When thermal ALD of molybdenum on Mo(110) with MoO2I2 as the precursor, followed by O2 and then NH3 (doses: 10 Pa for 2 s then 100 Pa for 10 s then 100 Pa for 10 s, with 5 s purges) is calculated with a mean-field microkinetic model on RPBE//rev-vdW-DF2 (worse than guessing on published processes) (remark: this model missed its lab check; saturation is unsure, as dense layers rebuild the surface; no growth of Mo, with solid Mo4O11 favoured; that may be false, as this functional puts deposition too far uphill), the net growth per cycle of molybdenum at a deposition temperature of 100 °C is 0.00 atoms/nm², the net growth per cycle of molybdenum at a deposition temperature of 200 °C is 0.00 atoms/nm², the net growth per cycle of molybdenum at a deposition temperature of 300 °C is 0.00 atoms/nm² and the net growth per cycle of molybdenum at a deposition temperature of 400 °C is 0.00 atoms/nm².
We ran transition-state theory on rev-vdW-DF2//r2SCAN+rVV10 on the reaction PH3(g) → PH2* + H* (dissociative adsorption) at the two atoms of one dimer (bare Si and bare Si) on clean Si(001)-2x1, one Ga in the nearest non-bonded like site of the top layer (2.36 nm² cell) (remark: r2SCAN+rVV10 missed its lab check on barriers; the adsorbed state is at another site) and found that its lg(k/s⁻¹), adsorbed state → TS, at 400 °C is 7.2, its lg(k/s⁻¹), adsorbed state → TS, at 600 °C is 8.4, its lg(k/s⁻¹), adsorbed state → TS, at 800 °C is 9.1 and its lg(k/s⁻¹), adsorbed state → TS, at 1000 °C is 9.7.
When Ta at the (21-31) twin GB in Ru (hcp) (substituting for Ru, 3.21 solute atoms per nm²) is calculated with PBEsol + Landauer transport (remark: the same calculation in r2SCAN missed its lab check on pure metals' clean boundaries; may not be converged), the excess specific resistance relative to the clean boundary is 0.111 fΩ m², the area-specific resistance is 0.878 fΩ m², the R̄ is 56.9 % and the area-normalized Landauer conductance is 0.6485 ×10¹⁵ S/m².
When electron-impact dissociative attachment of C2H5Cl gas forming CH2ClCH2 and H⁻ (parent molecule: chloroethane) is calculated with CCSD(T)//ωB97X-D3(BJ) (remark: not checked against measurements), the Eth (thermochemical, 0 K) is 3.58 eV.
When an O atom (bonded to 3 In; 2.98 Å from the defect) at an O vacancy (charge +2; the missing O was bonded to 4 In; nearest metals In at 2.2 Å, In at 2.5 Å, In at 2.6 Å, In at 2.6 Å and In at 3.7 Å) in amorphous In-Ga-Zn oxide (In:Ga:Zn = 10:1:1) is calculated with r²SCAN (remark: such values missed their lab check; a learned potential made the glass; the sign means little, as η is near 1), the ¹⁷O C_Q is -6.86 MHz and the EFG tensor asymmetry is 0.96.
When an isolated neutral Cd–Cs atom pair (lowest electronic state found, classical scattering by the repulsive part of the potential, by centre-of-mass energy) is calculated with scalar-relativistic Hartree-Fock (remark: not checked against measurements), the cross section for momentum transfer at an energy of 100 eV is 5.81 Å², the cross section for momentum transfer at an energy of 300 eV is 3.69 Å², the cross section for momentum transfer at an energy of 1000 eV is 2.11 Å² and the cross section for momentum transfer at an energy of 3000 eV is 1.13 Å².
When SiH(OSiH3)2-SiH3 (solvent: water) (before any attack on the bond shown by the dash) is calculated with B3LYP-D4/C-PCM, the distance between the central Si and the leaving Si is 2.351 Å.
When the reaction O-H* + SiMe3(NMe2) → O-SiMe3* + HNMe2 (SiMe3(NMe2) = (dimethylamino)trimethylsilane) on dried amorphous SiO2 with 1.4 × 10¹⁴ free OH/cm² and strained, exposed surface Si (1.45 nm² cell) is calculated with ωB97M-V//r2SCAN+rVV10 (remark: not checked against measurements; one patch of a glass that a learned potential made; the slab has a lower form), the reaction energy before product desorption, relative to the separated reactants is -1.58 eV, the net reaction energy with reactants and products at infinite separation is -1.06 eV and the by-product desorption energy is 0.52 eV.
When rock salt Al0.67Sc0.33N with Ti on 18.8% of the cation sites and compensating vacancies on 6.25% of the cation sites (stress-free, one quasi-random Al20Sc16Ti9N48 cell) is calculated with r2SCAN+rVV10, the average Bader charge per Sc atom is 1.89 e, the average Bader charge per Al atom is 2.52 e, the average Bader charge per Ti atom is 2.06 e and the average Bader charge per N atom is -2.07 e.
We ran r2SCAN+rVV10//rev-vdW-DF2 on a (210) slab of platinum dialuminide in Fm-3m (outer planes as cut: Al2/Pt/Al2/Pt at depths of 0.0/0.7/1.3/2.0 Å) (remark: not checked against measurements) and found that its work function Φ is 4.37 eV.
When a boron interstitial defect (B_i) in germanium (charge +1, no free-carrier scattering, 1e20 defects/cm³) is calculated with PBEsol (partly with r2SCAN force constants) + T-matrix and Boltzmann transport (remark: the same calculation in r2SCAN missed its lab check on dopants that give free carriers; from a small supercell, whose images affect the defect strongly; the host's gap nearly or wholly closes in this functional; the force constants are rough), the mode-averaged phonon-defect scattering rate at 0.5 THz with only the interatomic force constants (IFCs) perturbed is 0.0091 ns⁻¹, the mode-averaged phonon-defect scattering rate at 1 THz with only the interatomic force constants (IFCs) perturbed is 0.29 ns⁻¹, the mode-averaged phonon-defect scattering rate at 1.5 THz with only the interatomic force constants (IFCs) perturbed is 7.0 ns⁻¹, the mode-averaged phonon-defect scattering rate at 2 THz with only the interatomic force constants (IFCs) perturbed is 45 ns⁻¹, the mode-averaged phonon-defect scattering rate at 3 THz with only the interatomic force constants (IFCs) perturbed is 100 ns⁻¹ and the mode-averaged phonon-defect scattering rate at 4 THz with only the interatomic force constants (IFCs) perturbed is 58 ns⁻¹.
We ran RPBE//rev-vdW-DF2 on Si-terminated HfSi(210) (lattice constants b < c < a) with adsorbed CH3CH2CH2CH (remark: the same calculation in rev-vdW-DF2 missed its lab check) and found that its E_f (vs. CH4(g), H2(g)) is 3.45 eV.
When Si–O bond cleavage in Si(OH)2F-OSi(OH)3 (SiO2 cluster model) by two HF molecules in aqueous solution (3 further explicit waters, etchant at 1 mol/L, its parts already together, associative path) is calculated with LC-ωPBE-D3(BJ)/SMD//B3LYP-D4 (remark: this method missed its lab check), the ΔG of the reactant complex vs. separated reactants (25 °C) is 22.1 kJ mol⁻¹, the ΔG_TS1 referenced to the separate reactants (Si–F bond making and H transfer, T = 25 °C) is 44.4 kJ mol⁻¹, the free energy of intermediate 1 (adduct) at 25 °C with respect to the separated reactants is 24.2 kJ mol⁻¹, the Gibbs free energy change from the isolated reactants to the second transition state (hydrogen transfer) at 25 °C is 42.3 kJ mol⁻¹, the Gibbs free energy of the second intermediate (adduct) relative to the separated reactants at 25 °C is 42.3 kJ mol⁻¹ and the relative Gibbs energy of the post-reaction complex (25 °C, separated reactants as zero) is 11.0 kJ mol⁻¹.
We ran ωB97M-V//ωB97X-D3(BJ) on the product complex of the gas-phase ligand exchange Al(N(CH3)2)3 + AlH3 → AlH(N(CH3)2)2 + AlH2(N(CH3)2) (singlet) (remark: not checked against measurements) and found that its enthalpy change from the free reactants at 298 K is -250.5 kJ mol⁻¹.
When the reaction S-S + HF → S-F + H-S of one molecule with one S-S bond in GeS2 glass (at one 2.05 Å bond picked for a low transition state and as typical, with the attacked S bonded to 1 S and 1 Ge, and the leaving S to 1 S and 1 Ge at an angle of 100° to the bond) is calculated with r2SCAN on r2SCAN+rVV10 geometries (remark: the same calculation in r2SCAN+rVV10 missed its lab check on reaction energies; a learned potential made the glass), the energy of the product minus that of the free molecule plus the empty glass is 1.37 eV.
When wurtzite GaN with Y on 8.33% of the cation sites ((0001) film at +3% biaxial strain, one quasi-random Ga44Y4N48 cell, uniform polarization reversal through the layered hexagonal structure) is calculated with r²SCAN, the ½ΔP on switching, c-axis component is 115.0 μC cm⁻².